PdAlO2 (#194), using the PdGaO2 cell parameters by PBEsol+DMFT → theoretical Eg 0.0 eV
AgBSiO4 (#82) by MACE-MPA-0 (machine-learned potential) → ΔHf -2.2 eV per atom
ZrSn2S3Se3 (#156), using the ZrPt2S3Se3 cell parameters by GW (G₀W₀@r2SCAN) → theoretical smallest direct gap 1.624 eV
AlGeS2 (#166) by DFT (PBEsol) → ρ × λ (directional average) 24.13 10⁻¹⁶ Ω m², basal-plane resistivity scaling figure of merit (ρ0λ) 23.50 10⁻¹⁶ Ω m², product of resistivity and electron mean free path along the c direction 25.52 10⁻¹⁶ Ω m², Poisson's ratio (Hill) 0.318, longitudinal sound velocity vl (polycrystalline) 5.543 km/s, speed of sound (shear waves, polycrystal) 2.862 km/s